Q: What does r²SCAN and r²SCAN+rVV10 give for K2NiF4-type Cs2CdCl4 (I4/mmm)?
A: The electronic permittivity is 2.78, the ionic permittivity is 4.02, the refractive index is 1.67, the birefringence is 0.020, the reflectance below the gap is 0.063 and the electronic polarisability is 20.5 Å³ per formula unit.

Task: estimate the HSE06 result for the Ta 4f7/2 level in δ-TaN.
Answer: binding energy from the Fermi level 23.93 eV

Task: estimate the r²SCAN + spin-orbit coupling result for Sr$_{2}$Sb$_{2}$O$_{2}$S$_{3}$ (C2/m, #12).
Answer: undoped Seebeck coefficient (600 K) -79 μV/K and undoped Seebeck coefficient (900 K) -4 μV/K

Q: What does r2SCAN give for ordered Mg$_{0.5}$Hg$_{0.5}$O (C2/c, #15) (temp. 600 K)?
A: The cubic forces at classical thermal displacements percent of harmonic is 24, the four phonon percent of heat carrying phonons scattering is 15 and the tunnelling percent of conductivity is 8.

Task: estimate the HSE06 + spin-orbit coupling result for GaAl$_{2}$Te$_{3}$ (C2/m, #12).
Answer: undoped Seebeck coefficient with scattering by density of states (900 K) 85 μV/K

Task: estimate the r²SCAN + spin-orbit coupling result for electrons in C4H9NaO7 (P-1).
Answer: Seebeck coefficient at 300 K (doping 1e+18 per cm³) -656 μV/K, Seebeck coefficient at 300 K (doping 1e+19 per cm³) -458 μV/K, Seebeck coefficient at 300 K (doping 1e+20 per cm³) -260 μV/K and Seebeck coefficient at 300 K (doping 1e+21 per cm³) -78 μV/K

Q: What does r²SCAN+rVV10 and r²SCAN give for CdAlBiTe (R3m, #160)?
A: The largest longitudinal e is 0.10 C/m², the largest longitudinal d is 1.7 pC/N, the largest shear d is 3.0 pC/N, the size of hydrostatic d is 0.9 pC/N, the largest longitudinal g is 13.8 mV m/N and the largest thickness coupling k2 is 0.1 %.

Q: What does PBEsol+U give for alpha-EuB$_{3}$O$_{6}$?
A: The highest polar longitudinal frequency is 1547 cm-1.